Computed values

Compound & Space group & Case & Functional & Result \\
\hline
FePdNi2Pt & P1 & - & GGA-PBEsol & density of states within about 0.4 eV of the Fermi energy 0.995 states/eV per atom; near-EF spin polarization -43.01 %; highest spin moment of any atom 2.931 μB; E_mix (ref. FePdNi₃ and FePdPt₃, both P-1) -22.16 meV per atom \\
Ca₂Au₄Ga₃Sn & P-4m2 & neutral antisite Sn on the Ga sublattice (4-fold site), 30-atom host supercell & HSE & density of states within about 0.4 eV of the Fermi energy 0.333 states/eV per atom \\
LaRhGa & P4/nmm & - & SOGGA & density of states within about 0.4 eV of the Fermi energy 0.717 states/eV per atom \\
Mg₃ZrCu₄ & R-3m & Mo-on-Zr substitution, 1 of 4 replaced & BEEF-vdW & density of states within about 0.4 eV of the Fermi energy 0.458 states/eV per atom \\